First-principles data

| Crystal | Symmetry | System | Functional | Mean atomic volume [Å3/atom] |
|---|---|---|---|---|
| HgZnTe2 | P3m1 | - | vdW-DF-cx | 32.8 |
| NbTi3Si2Ge2 | Pmm2 | (001) plane strained biaxially by +1.6% | r²SCAN | 16.0 |